At the vdW-DF3-opt2 level, Al_Mo (site 1 of 2) in delta3-MoN (1 in 16) shows a density of states within about 0.4 eV of the Fermi energy of 0.431 states/eV per atom.
According to HSE06, the (100) surface of Hf2TaSi2 in P4/mbm (13.6 Å film) (remark: doubtful: it includes the strain energy of another functional's geometry) has a surface energy per unit area of 2.89 J/m^2.
At the PBEsol level, double perovskite La2ZnPtO6 shows a bulk modulus of 165 GPa.
At the r2SCAN+SOC level, the Zr2AuAg (100) surface in I4/mmm (4.2 Å film) (remark: doubtful: it includes the strain energy of another functional's geometry) shows a surface energy per unit area of 1.45 J/m^2.
At the PBEsol level, the Cs2HgBr (001) surface in Cmcm (7.7 Å film) shows a surface energy per unit area of 0.18 J/m^2.
According to r2SCAN, the La2Mn2CGe2 (010) surface in C2/m (8.2 Å film) has a net spin moment of 1.01 μB/atom.
At the PBEsol level, the (001) surface of Sc2SbSe in Pnma (20.2 Å film) shows a density of states within about 0.2 eV of the Fermi energy of 0.689 states/eV per atom.
At the PET-OMat-S (machine-learned potential) level, the La2Ni2AsP (11-20) surface in P-6m2 (8.1 Å film) shows a surface energy per unit area of 1.22 J/m^2.
At the r2SCAN level, SnSb3 in R-3m shows an a of 8.603 Å and a unit-cell parameter c of 11.60 Å.
At the r2SCAN level, Ga4AsP2Bi in P-42m shows a formation energy of -0.29 eV per atom.
At the r2SCAN+D4+SOC level, the BaCuBSe3 (001) surface in C2/m (21.2 Å film) (remark: doubtful: it includes the strain energy of another functional's geometry) shows a surface energy per unit area of 0.24 J/m^2.
According to GAM, the TlMnAsI6 (11-20) surface in P312 (11.0 Å film) has a VBM depth below vacuum of 5.56 eV.
According to r2SCAN+rVV10, S_Se (site 2 of 2) in NaCrSe2 in R3m (1 in 14) has a total spin moment per cell of 21 Bohr magnetons and a largest atomic spin magnetic moment of 3.085 Bohr magnetons.
According to HSE06, neutral Vac_Cu in ScCu4P2 in P4_2/mnm (28-atom cell) has a density of states within about 0.4 eV of the Fermi energy of 0.206 states/eV per atom.
At the PBEsol+SOC level, Ti_Bi in LaBiAl2O6 in R3 (1 in 4) shows a total spin moment per cell of 0.990 Bohr magnetons, a largest atomic spin magnetic moment of 0.838 Bohr magnetons and a magnitude of the largest atomic orbital magnetic moment of 0.077 Bohr magnetons.
At the r2SCAN+rVV10 level, YZr4Ru5 in P4/mmm shows a mean atomic volume of 17.6 Å3/atom.